Q: What does r2SCAN meta-GGA give for YNb3O6 (P6322, #182)?
A: The formation energy per atom is -2.97 eV/atom.